{"compound": "PbZr(BO3)2", "space_group": "R-3c", "method": "r2SCAN with spin–orbit coupling", "spin-orbit-induced spin splitting in the valence band [meV]": 0.00, "linear spin-splitting coefficient for holes [eV Å]": 0.00, "conduction band spin-splitting energy [meV]": 0.00, "spin-splitting coefficient α_CB [eV Å]": 0.00}